Computed values

Calculations on tungsten substituting for aluminum at the coincidence interface of Al3Sc(111) with N-terminated wurtzite-type AlN(000-1) (solute coverage 1 atom per 1.16 nm², 4:13 coincidence cell, 13.9° rotation, AlN strained 3.2% and 3.2%) with RPBE (remark: not checked against measurements; an idealized interface, with no sites tried inside the AlN) yield a segregation energy at the most stable site, relative to a substitutional site in bulk Al3Sc (negative = favorable segregation) of -0.94 eV.